Relaxed structures from a DFT study of these cases:
- C on O's site with added H near the interface of amorphous Al2O3 on amorphous InGa3Zn2O8
- C on O's site near the interface of amorphous Al2O3 on amorphous InGa3Zn2O8

They can include metastable forms and reference structures, such as a clean host or a free molecule. Learned potentials proposed many of the starting structures, and made any amorphous part.

A periodic cell (Al52CGa30HIn10O157Zn20, charge +4, net moment 1 μB), relaxed in r2SCAN:
271
Lattice="11 0 0 0 11 0 0 0 25.3497" pbc="T T T"
O 7.871 9.354 0.212
O 0.307 9.888 0.348
Ga 8.328 4.012 0.388
In 2.527 3.862 0.525
O 5.532 7.186 0.583
Zn 7.533 0.27 0.652
Zn 3.633 0.598 0.664
Ga 9.592 9.084 0.946
Ga 5.523 5.234 0.971
Ga 3.449 7.337 1.038
O 5.863 3.162 1.216
O 3.679 5.451 1.219
O 8.992 5.532 1.192
O 1.531 7.717 1.22
In 0.026 6.197 1.265
O 3.045 2.208 1.684
O 8.961 2.835 1.656
O 3.313 10.043 1.743
O 0.388 0.982 1.833
Zn 10.909 2.849 1.75
Zn 1.459 9.667 1.957
O 6.248 0.32 2.139
O 8.986 10.549 2.132
O 0.823 4.444 2.316
O 9.884 7.799 2.344
Ga 6.02 2.049 2.626
O 6.012 5.509 2.796
Zn 8.332 6.42 2.802
O 3.964 7.783 2.824
O 7.248 7.989 3.053
Ga 10.28 0.347 3.189
Zn 8.669 3.609 3.359
Ga 5.644 7.265 3.411
In 7.288 10.003 3.423
Ga 2.814 1.961 3.461
Ga 3.884 9.834 3.466
O 0.38 9.811 3.639
O 4.634 2.528 3.866
Zn 4.76 4.552 3.875
O 0.956 6.702 3.88
O 7.232 2.393 3.996
Ga 10.714 8.056 3.977
Ga 1.274 4.806 4.075
O 2.89 0.306 4.159
O 9.959 1.849 4.3
O 8.735 5.221 4.313
Zn 2.79 7.13 4.344
O 5.453 9.753 4.409
O 1.746 2.935 4.564
O 3.122 5.206 4.723
O 8.647 10.65 4.919
O 3.004 8.877 5.088
Zn 1.631 10.284 5.134
O 5.269 7.21 5.243
Ga 8.285 1.476 5.261
Ga 5.507 2.423 5.543
O 5.894 4.25 5.616
O 10.029 7.965 5.655
Zn 10.727 2.882 5.801
O 0.51 4.688 5.824
Ga 4.698 8.856 5.997
O 6.649 1.131 6.197
In 7.795 4.988 6.172
Zn 4.806 5.815 6.411
O 8.726 2.879 6.532
In 2.441 3.87 6.51
Zn 10.698 6.282 6.594
In 9.03 9.496 6.648
O 4.045 2.458 6.723
O 0.547 10.32 6.683
O 4.56 10.44 7.03
O 7.025 9.077 7.195
O 0.952 2.437 7.384
O 9.107 5.764 7.511
O 1.236 7.068 7.49
Ga 6.344 10.78 7.495
Zn 1.613 0.609 7.607
O 6.291 5.865 7.749
Ga 0.785 8.776 7.747
O 3.603 5.122 7.788
O 4.234 8.011 7.836
O 8.68 0.204 8.03
Ga 4.419 1.903 8.417
In 8.034 2.213 8.453
O 10.04 8.947 8.511
Zn 2.8 6.774 8.638
O 6.121 1.242 8.741
Ga 3.857 9.754 8.677
In 6.187 7.768 8.794
O 3.115 0.729 8.861
O 2.019 9.466 8.884
Ga 5.248 4.871 8.978
Ga 0.335 2.707 9.124
Zn 8.848 5.191 9.301
O 7.069 4.035 9.437
O 9.624 3.246 9.488
O 5.548 9.736 9.562
O 0.16 0.888 9.701
O 4.463 3.274 9.666
Ga 9.565 10.866 9.665
O 1.578 3.919 9.755
Ga 9.488 7.933 9.964
O 4.948 6.312 10.104
O 7.759 7.324 10.106
O 10.15 6.288 10.323
Zn 1.804 10.995 10.255
H 7.089 3.9 10.408
Zn 6.303 0.259 10.534
O 8.233 0.987 10.544
O 2.216 6.849 10.61
Ga 3.002 3.271 10.773
O 9.857 9.513 10.981
In 0.78 5.385 11.121
O 2.971 9.833 11.23
O 2.404 1.677 11.454
In 9.203 2.553 11.611
Ga 4.323 6.2 11.822
Ga 2.234 8.296 11.779
O 8.224 4.451 11.934
Zn 7.588 6.445 11.875
O 0.078 3.497 12.029
O 5.331 0.892 12.098
O 3.414 4.519 12.089
Zn 3.595 0.191 12.427
Ga 1.064 1.601 12.76
O 5.899 5.996 12.773
Ga 9.967 9.188 12.803
O 10.247 1.148 12.935
O 3.538 7.546 12.896
O 8.404 8.115 12.917
O 0.687 8.381 12.916
O 0.719 5.721 13.238
O 1.942 0.099 13.507
Ga 6.324 1.176 13.571
O 7.691 2.391 13.555
Al 8.144 4.147 13.664
Zn 3.892 3.996 13.833
Al 0.312 4.111 13.758
O 1.523 2.838 14.016
Al 0.781 7.151 14.219
Ga 7.318 8.807 14.209
O 6.827 10.521 14.27
O 7.871 5.786 14.354
O 9.711 3.959 14.456
O 9.762 10.022 14.453
Al 6.041 6.042 14.588
Ga 9.707 0.921 14.716
Al 3.789 7.637 14.7
O 5.772 7.847 14.824
O 4.221 5.78 14.895
C 5.778 3.891 14.954
Al 2.171 10.6 15.148
O 5.345 1.219 15.226
O 3.486 9.4 15.178
O 2.158 6.962 15.256
O 10.409 7.482 15.264
Al 8.862 6.667 15.549
O 3.224 3.551 15.674
Al 1.519 2.632 15.843
O 0.844 4.426 15.803
O 10.735 1.994 15.936
Al 2.606 5.302 15.883
O 8.125 8.288 15.917
Al 6.589 0.156 16.047
O 8.372 0.57 15.973
O 2.615 1.149 15.97
Al 10.113 9.124 16.006
O 0.81 9.854 16.027
O 5.782 3.573 16.118
Al 4.187 2.138 16.188
Al 10.047 3.836 16.279
O 6.571 6.09 16.479
O 8.292 3.228 16.653
O 9.207 5.47 16.769
Al 6.278 7.88 16.772
O 5.849 9.748 16.807
Al 4.133 9.429 16.862
Al 7.531 4.754 17.122
O 4.271 7.682 17.054
Al 8.317 1.649 17.355
O 2.673 5.402 17.623
O 6.693 1.159 17.683
O 2.975 10.358 17.699
O 1.624 2.653 17.793
Al 1.25 9.719 17.767
O 4.245 1.938 17.933
O 10.263 9.203 17.965
O 10.412 3.618 18.126
Al 2.645 1.111 18.247
Al 3.039 7.045 18.229
O 1.558 8.05 18.211
Al 1.345 4.424 18.419
O 0.884 0.298 18.496
O 9.425 1.04 18.529
O 6.782 8.069 18.458
Al 10.989 1.945 18.554
O 0.283 5.833 18.595
O 7.706 4.947 18.851
Al 9.63 5.164 18.913
Al 5.612 1.587 19.008
Al 10.912 7.529 18.971
O 9.17 6.974 19.206
Al 9.531 10.395 19.247
Al 7.454 6.724 19.352
Al 6.262 9.508 19.504
O 4.521 8.966 19.55
O 3.528 6.587 19.841
O 5.469 0.133 19.934
O 7.96 10.083 19.931
O 2.859 0.899 19.997
O 1.896 4.174 20.142
O 6.298 2.747 20.245
O 0.4 1.939 20.257
O 6.038 6.217 20.292
Al 1.131 0.202 20.447
Al 3.766 10.4 20.502
O 9.894 4.795 20.627
O 2.089 9.626 20.567
O 0.29 7.558 20.697
Al 4.856 7.596 20.695
O 10.482 10.386 20.704
Al 6.108 4.526 20.819
Al 2.948 5.365 20.923
O 6.405 8.6 21.165
Al 1.269 2.955 21.328
O 4.382 4.422 21.436
Al 0.065 5.943 21.496
Al 1.79 8.163 21.597
Al 6.885 1.831 21.748
Al 7.715 9.652 21.688
O 3.633 8.104 21.941
O 1.798 6.16 21.985
O 8.542 2.377 22.106
O 7.369 4.779 22.106
O 1.057 0.422 22.242
Al 9.157 4.223 22.166
O 3.979 10.92 22.341
O 6.907 0.119 22.41
O 2.646 2.491 22.42
O 0.19 3.793 22.442
Al 10.691 10.238 22.554
O 9.124 9.127 22.651
Al 4.153 3.315 22.794
O 9.84 6.034 22.786
O 5.735 2.522 22.888
Al 2.549 0.765 23.01
O 0.857 8.856 23.06
O 5.147 6.347 23.223
Al 5.395 10.769 23.402
Al 6.721 5.743 23.468
Al 9.329 7.535 23.537
Al 4.284 7.814 23.528
Al 8.966 1.86 23.761
O 10.13 0.549 23.984
O 7.663 7.143 23.997
O 5.518 9.091 23.964
O 9.36 3.663 24.141
Al 0.153 3.941 24.17
O 4.142 3.467 24.533
O 2.19 0.468 24.68
O 2.959 7.989 24.656
O 5.168 0.796 24.822
O 7.577 1.838 24.841
Al 5.785 2.526 24.81
Al 1.132 8.413 24.809
O 6.735 4.641 24.893
O 1.022 5.176 25.009
O 10.339 7.729 24.985
Al 6.657 8.211 25.028
O 0.649 2.582 25.171
Al 0.526 0.72 25.31

A periodic cell (Al52CGa30HIn10O157Zn20, charge +2, net moment 1 μB), relaxed in r2SCAN:
271
Lattice="11 0 0 0 11 0 0 0 25.3497" pbc="T T T"
O 7.864 9.341 0.21
O 0.307 9.88 0.333
Ga 8.336 3.998 0.394
In 2.526 3.856 0.52
Zn 7.519 0.256 0.639
O 5.555 7.205 0.638
Zn 3.626 0.585 0.659
Ga 9.591 9.073 0.933
Ga 5.526 5.242 0.974
Ga 3.453 7.346 1.036
O 5.851 3.141 1.219
O 3.68 5.457 1.188
O 8.998 5.518 1.202
In 0.027 6.189 1.242
O 1.528 7.71 1.201
O 3.041 2.198 1.688
O 8.971 2.819 1.659
Zn 10.92 2.842 1.74
O 3.309 10.028 1.742
O 0.377 0.97 1.824
Zn 1.45 9.659 1.952
O 6.254 0.308 2.14
O 8.989 10.532 2.131
O 0.833 4.442 2.303
O 9.891 7.788 2.33
Ga 6.024 2.037 2.637
O 5.998 5.498 2.806
Zn 8.34 6.396 2.819
O 3.95 7.77 2.835
O 7.263 7.963 3.103
Ga 10.278 0.335 3.197
Zn 8.692 3.559 3.382
Ga 5.638 7.261 3.42
In 7.293 9.989 3.425
Ga 2.819 1.953 3.469
Ga 3.865 9.811 3.476
O 0.386 9.802 3.642
O 4.64 2.507 3.884
Zn 4.772 4.535 3.908
O 0.973 6.702 3.875
O 7.24 2.36 4.005
Ga 10.718 8.044 3.97
Ga 1.279 4.8 4.07
O 2.871 0.29 4.152
O 9.954 1.835 4.318
O 8.732 5.183 4.318
Zn 2.801 7.123 4.397
O 5.452 9.727 4.39
O 1.743 2.93 4.559
O 3.12 5.192 4.721
O 8.653 10.628 4.921
O 3.016 8.882 5.108
Zn 1.632 10.282 5.173
Ga 8.273 1.443 5.297
O 5.243 7.195 5.255
Ga 5.504 2.393 5.576
O 5.905 4.229 5.629
O 9.982 7.92 5.62
Zn 10.717 2.877 5.83
O 0.5 4.685 5.81
Ga 4.735 8.868 6.02
O 6.639 1.091 6.21
In 7.805 4.957 6.188
Zn 4.822 5.804 6.448
In 2.432 3.873 6.526
O 8.72 2.849 6.561
Zn 10.7 6.282 6.604
O 4.043 2.474 6.738
In 9.001 9.451 6.652
O 0.486 10.286 6.674
O 4.569 10.457 7.025
O 6.98 9.049 7.169
O 0.946 2.464 7.408
O 9.118 5.726 7.521
O 1.265 7.06 7.465
Ga 6.346 10.77 7.591
Zn 1.472 0.581 7.715
O 3.596 5.126 7.791
O 6.29 5.849 7.789
Ga 0.763 8.748 7.765
O 4.224 8.04 7.873
O 8.629 0.166 8.056
Ga 4.393 1.94 8.446
In 8.038 2.235 8.523
O 10.004 8.832 8.463
Zn 2.808 6.766 8.687
Ga 3.833 9.801 8.67
O 6.114 1.313 8.758
In 6.16 7.775 8.834
O 3.113 0.737 8.858
O 1.979 9.533 8.854
Ga 5.255 4.874 9.045
Ga 0.339 2.771 9.162
Zn 8.789 5.224 9.329
O 9.622 3.277 9.511
O 7.061 4.071 9.544
O 5.596 9.831 9.499
O 0.189 0.891 9.592
O 4.427 3.299 9.701
Ga 9.56 10.915 9.685
O 1.586 3.966 9.798
Ga 9.432 7.944 9.991
O 4.837 6.344 10.095
O 7.712 7.307 10.139
Zn 1.835 0.048 10.3
O 10.049 6.29 10.42
O 8.248 1.032 10.535
H 7.13 3.958 10.53
Zn 6.315 0.331 10.576
O 2.101 6.925 10.596
Ga 2.99 3.324 10.863
O 9.906 9.54 10.921
In 0.735 5.433 11.178
O 3.018 9.841 11.201
O 2.416 1.682 11.457
In 9.222 2.556 11.712
Ga 2.215 8.335 11.807
Ga 4.329 6.224 11.865
O 0.034 3.585 12.033
Zn 7.701 6.428 12.035
O 8.009 4.265 12.065
O 5.397 0.943 12.159
O 3.449 4.544 12.167
Zn 3.684 0.17 12.45
O 10.356 1.032 12.802
Ga 1.13 1.516 12.815
O 5.91 6.075 12.762
O 8.389 8.271 12.816
Ga 9.982 9.302 12.777
O 3.532 7.586 12.889
O 0.67 8.425 12.936
O 0.671 5.76 13.279
O 2.059 0.055 13.52
Ga 6.351 1.242 13.685
O 8.041 2.043 13.664
Zn 4.365 3.992 13.796
Al 0.286 4.126 13.789
Al 7.991 4.087 13.85
O 1.462 2.81 14.005
O 7.971 5.962 14.226
Ga 7.341 8.842 14.195
Al 0.731 7.189 14.27
O 6.741 10.515 14.327
O 9.708 10.095 14.411
O 9.664 3.962 14.457
Ga 9.528 1.021 14.617
Al 6.092 6.049 14.586
Al 3.796 7.632 14.706
C 6.142 3.859 14.754
O 5.8 7.879 14.831
O 4.26 5.841 14.903
O 2.15 6.96 15.243
O 3.487 9.387 15.198
Al 2.173 10.6 15.192
O 5.379 1.253 15.324
O 10.358 7.516 15.313
O 3.259 3.545 15.608
Al 8.798 6.674 15.63
Al 1.565 2.609 15.81
O 0.848 4.402 15.768
Al 2.658 5.272 15.793
O 10.692 1.978 15.89
O 8.136 8.374 15.935
Al 10.02 9.195 15.976
O 0.773 9.829 16.001
Al 6.582 0.133 16.1
O 8.392 0.409 16.077
O 2.533 1.105 16.068
Al 4.528 2.5 16.25
O 5.924 3.705 16.152
Al 10.049 3.778 16.254
O 6.74 6.169 16.423
O 8.353 3.136 16.66
Al 6.304 7.92 16.741
O 9.187 5.393 16.772
Al 4.125 9.407 16.872
O 5.832 9.755 16.888
Al 7.399 4.599 17.025
O 4.28 7.663 17.051
Al 8.344 1.578 17.374
O 2.655 5.379 17.557
O 6.706 1.161 17.735
Al 1.222 9.705 17.733
O 2.961 10.308 17.713
O 1.619 2.66 17.773
O 4.277 2.036 17.933
O 10.245 9.199 17.98
Al 2.67 1.118 18.078
O 10.44 3.608 18.114
Al 3.004 7.013 18.155
O 1.536 8.035 18.181
Al 1.323 4.412 18.359
O 0.866 0.279 18.472
Al 0.012 1.933 18.526
O 6.756 8.06 18.456
O 9.435 1.049 18.587
O 0.275 5.83 18.607
O 7.612 4.887 18.778
Al 9.59 5.135 18.799
Al 10.868 7.535 18.9
Al 5.603 1.608 19.02
O 9.128 6.93 19.117
Al 7.416 6.659 19.247
Al 9.543 10.393 19.248
O 4.518 8.996 19.532
Al 6.262 9.52 19.478
O 3.53 6.587 19.773
O 2.867 0.904 19.894
O 7.965 10.067 19.926
O 5.482 0.151 19.951
O 1.898 4.169 20.102
O 0.411 1.932 20.238
O 6.28 2.755 20.27
O 6.043 6.231 20.295
Al 1.15 0.214 20.397
Al 3.765 10.432 20.442
O 9.842 4.795 20.563
O 0.223 7.622 20.641
Al 4.844 7.612 20.633
O 2.103 9.633 20.567
O 10.49 10.396 20.704
Al 6.112 4.535 20.794
Al 2.933 5.378 20.862
O 6.363 8.63 21.173
Al 1.268 2.965 21.288
O 4.374 4.458 21.436
Al 10.999 5.99 21.367
Al 1.767 8.158 21.547
Al 6.87 1.827 21.746
Al 7.702 9.647 21.672
O 1.734 6.173 21.881
O 3.621 8.027 21.915
O 8.528 2.373 22.102
Al 9.163 4.211 22.117
O 7.362 4.769 22.104
O 1.069 0.421 22.218
O 3.975 10.922 22.321
O 6.909 0.118 22.419
O 2.644 2.503 22.4
O 0.146 3.741 22.414
Al 10.702 10.24 22.519
O 9.118 9.128 22.641
O 9.838 6.038 22.729
Al 4.15 3.333 22.782
O 5.724 2.52 22.896
Al 2.551 0.773 22.989
O 0.852 8.845 23.038
O 5.14 6.313 23.331
Al 5.387 10.753 23.383
Al 6.728 5.723 23.473
Al 9.332 7.53 23.504
Al 4.275 7.795 23.503
Al 8.961 1.862 23.751
O 10.133 0.555 23.976
O 7.67 7.13 23.99
O 5.506 9.074 23.955
O 9.358 3.659 24.149
Al 0.151 3.927 24.138
O 4.13 3.446 24.529
O 2.962 7.994 24.646
O 2.191 0.47 24.665
O 5.169 0.771 24.818
O 7.575 1.832 24.842
Al 5.773 2.507 24.809
Al 1.132 8.408 24.786
O 6.744 4.637 24.914
O 1.019 5.165 24.983
O 10.337 7.718 24.964
Al 6.651 8.196 25.014
O 0.655 2.58 25.164
Al 0.523 0.715 25.293

A periodic cell (Al52CGa30HIn10O157Zn20, charge +2, net moment 1 μB), relaxed in r2SCAN:
271
Lattice="11 0 0 0 11 0 0 0 25.3497" pbc="T T T"
O 7.881 9.369 0.219
Ga 8.336 3.902 0.284
O 0.303 9.92 0.315
In 2.54 3.914 0.419
Zn 7.512 0.297 0.638
Zn 3.638 0.658 0.691
O 5.614 7.199 0.695
Ga 5.557 5.251 0.947
Ga 9.598 9.102 0.934
Ga 3.46 7.355 1.032
O 8.947 5.481 1.112
O 5.848 3.205 1.197
O 3.701 5.475 1.174
In 10.983 6.21 1.222
O 1.535 7.734 1.207
O 3.008 2.291 1.644
O 8.99 2.829 1.649
Zn 10.938 2.911 1.711
O 0.383 1.029 1.786
O 3.31 10.113 1.774
Zn 1.466 9.678 1.929
O 6.255 0.327 2.147
O 8.975 10.55 2.139
O 0.779 4.521 2.314
O 9.857 7.783 2.322
Ga 6.003 2.066 2.585
O 6.015 5.512 2.792
Zn 8.295 6.381 2.752
O 3.954 7.84 2.813
Ga 10.282 0.389 3.124
O 7.255 7.988 3.138
Zn 8.643 3.602 3.332
Ga 2.783 2.018 3.419
Ga 5.625 7.267 3.375
In 7.271 10.01 3.444
Ga 3.865 9.895 3.503
O 0.351 9.831 3.592
O 4.612 2.551 3.796
Zn 4.729 4.573 3.844
O 0.987 6.783 3.908
O 7.186 2.377 3.998
Ga 10.689 8.072 3.959
O 2.836 0.37 4.144
Ga 1.273 4.881 4.056
O 9.914 1.838 4.255
O 8.693 5.204 4.295
Zn 2.826 7.189 4.391
O 1.7 2.982 4.505
O 5.426 9.874 4.481
O 3.107 5.233 4.676
O 8.567 10.651 4.979
O 2.989 8.969 5.118
Zn 1.572 10.352 5.104
O 5.153 7.257 5.196
Ga 8.267 1.48 5.267
Ga 5.509 2.451 5.465
O 5.868 4.271 5.58
O 9.973 7.939 5.624
Zn 10.661 2.945 5.711
O 0.499 4.725 5.791
Ga 4.695 8.917 6.035
In 7.771 4.995 6.19
O 6.631 1.212 6.271
Zn 4.749 5.836 6.378
O 8.726 2.865 6.51
In 2.387 3.813 6.485
O 3.99 2.38 6.559
Zn 10.695 6.293 6.606
O 0.401 10.293 6.587
In 9.015 9.467 6.661
O 6.942 9.043 7.131
O 4.544 10.507 7.218
O 0.793 2.393 7.259
O 9.134 5.714 7.516
O 1.255 7.092 7.484
Ga 6.42 10.781 7.502
Zn 1.436 0.578 7.637
O 6.259 5.919 7.648
O 3.552 5.083 7.706
Ga 0.802 8.796 7.663
O 4.203 7.971 7.797
O 8.482 0.13 8.103
Ga 4.396 1.757 8.216
In 7.854 2.257 8.425
O 10.089 8.923 8.489
O 2.057 9.751 8.617
Zn 2.781 6.625 8.663
O 6.032 1.118 8.803
In 6.21 7.711 8.782
Ga 3.89 9.564 8.757
Ga 5.346 4.767 8.935
O 2.807 1.223 8.959
Ga 0.101 2.62 8.977
O 7.037 3.993 9.229
Zn 8.667 5.158 9.297
O 4.414 3.201 9.432
O 0.015 0.782 9.543
O 9.466 3.141 9.546
O 1.357 3.788 9.611
O 5.481 9.555 9.723
Ga 9.408 10.835 9.758
O 7.881 7.311 9.946
Ga 9.634 7.857 9.918
O 4.92 6.284 10.001
Ga 2.793 2.78 10.239
Zn 1.654 10.915 10.235
O 10.113 6.166 10.379
O 2.041 6.809 10.54
Zn 6.213 0.164 10.557
O 8.116 0.873 10.7
O 9.88 9.444 11.016
In 0.774 5.191 11.122
O 2.84 9.675 11.135
O 2.156 1.481 11.439
H 5.098 3.81 11.51
O 3.076 4.143 11.61
In 9.011 2.591 11.651
Ga 4.699 6.444 11.84
Zn 7.95 6.503 11.785
Ga 2.18 8.132 11.817
O 5.113 0.847 12.031
C 4.33 4.397 12.025
O 10.944 3.377 12.102
O 8.281 4.646 12.141
O 6.214 7.295 12.345
Zn 3.397 0.073 12.394
Ga 0.897 1.508 12.799
O 3.525 7.436 12.94
Ga 9.982 9.148 12.884
O 0.668 8.246 12.975
O 10.073 1.102 13.059
O 8.574 7.967 13.088
O 0.729 5.554 13.253
Ga 6.241 1.197 13.374
O 7.497 2.508 13.367
O 1.789 10.957 13.518
Ga 6.854 8.458 13.629
Al 0.234 3.987 13.848
Al 8.077 4.166 13.796
Zn 3.949 4.11 13.888
O 6.717 10.352 13.933
O 1.454 2.713 14.046
Al 0.731 6.983 14.239
O 9.621 3.869 14.608
O 9.86 9.931 14.568
O 7.532 5.579 14.743
Al 3.769 7.52 14.787
Ga 9.73 0.766 14.87
O 4.27 5.737 15.02
O 5.881 7.681 15.084
O 3.481 9.312 15.088
O 5.595 1.429 15.17
O 2.134 6.815 15.245
Al 2.094 10.461 15.163
O 10.407 7.212 15.352
O 3.356 3.47 15.581
Al 5.935 5.851 15.631
Al 6.58 10.983 15.615
Al 8.811 6.508 15.742
Al 1.595 2.5 15.849
O 0.885 4.291 15.829
Al 2.535 5.184 15.918
O 8.226 0.451 16.015
O 2.446 0.956 16.039
O 10.725 1.878 16.043
O 8.367 8.221 16.132
Al 10.114 8.906 16.07
O 0.82 9.623 16.102
Al 4.87 2.717 16.226
Al 9.947 3.574 16.431
O 5.95 4.127 16.361
O 5.835 9.778 16.577
Al 6.713 8.217 16.807
Al 4.166 9.331 16.762
O 9.097 5.181 16.892
O 8.242 2.887 17.01
O 4.146 7.614 17.009
O 6.803 6.367 17.159
Al 7.437 4.431 17.35
Al 8.129 1.266 17.621
O 2.691 5.311 17.642
O 4.461 1.979 17.713
O 3.038 10.207 17.656
O 1.724 2.599 17.78
Al 1.313 9.63 17.828
Al 2.841 1.033 17.947
O 10.329 9.114 18.11
O 10.492 3.497 18.221
Al 3.002 6.978 18.195
O 6.668 0.6 18.315
O 1.549 7.962 18.289
Al 1.343 4.343 18.427
O 9.549 0.844 18.538
Al 0.102 1.817 18.526
O 6.99 8.5 18.527
O 1.066 0.234 18.581
O 0.268 5.746 18.588
Al 9.617 5.071 18.972
Al 7.392 6.803 18.999
Al 10.899 7.437 19.002
O 7.652 4.788 19.073
O 9.14 6.866 19.09
Al 5.294 1.534 19.254
Al 9.619 10.263 19.367
Al 6.495 9.959 19.54
O 4.785 9.317 19.596
O 3.523 0.942 19.689
O 3.598 6.772 19.811
O 2.016 4.262 20.126
O 6.081 6.401 20.119
O 0.63 1.919 20.243
O 6.149 2.855 20.181
O 8.134 10.167 20.241
Al 1.14 0.173 20.491
O 5.812 0.407 20.616
Al 6.262 4.648 20.562
Al 5.016 7.816 20.622
O 2.225 9.745 20.594
O 9.934 4.732 20.687
O 0.311 7.485 20.726
Al 3.913 10.459 20.679
O 10.61 10.318 20.783
Al 3.082 5.496 20.888
Al 1.441 3.023 21.285
O 4.506 4.568 21.397
O 6.426 8.691 21.397
Al 6.745 1.701 21.572
Al 0.188 5.822 21.596
Al 1.853 8.174 21.567
O 3.729 8.226 21.888
Al 7.761 9.648 21.911
O 8.417 2.375 21.96
O 7.323 4.884 22.039
O 1.941 6.264 21.985
Al 8.998 4.224 22.121
O 1.134 0.444 22.281
O 2.813 2.453 22.288
O 0.528 3.98 22.416
O 4.026 10.934 22.489
Al 10.756 10.223 22.616
Al 4.267 3.375 22.681
O 9.231 9.088 22.743
O 7.157 0.144 22.791
O 9.896 5.981 22.839
O 5.756 2.451 22.865
Al 2.607 0.824 23.068
O 0.948 8.868 23.06
Al 6.684 5.778 23.435
O 5.114 6.407 23.369
Al 4.303 7.912 23.499
Al 5.492 10.818 23.516
Al 8.795 1.723 23.579
Al 9.359 7.483 23.554
O 10.11 0.561 23.921
O 9.359 3.603 23.949
O 7.678 7.136 24.007
Al 0.127 3.984 24.093
O 5.515 9.137 24.084
O 4.15 3.504 24.438
O 2.193 0.547 24.72
O 2.993 8.039 24.663
Al 5.791 2.596 24.769
O 6.725 4.608 24.821
Al 1.164 8.422 24.804
O 5.219 0.855 24.92
O 7.612 1.951 24.892
O 0.994 5.203 24.99
O 10.371 7.729 24.992
O 0.622 2.631 25.117
Al 6.676 8.2 25.052
Al 0.5 0.776 25.274
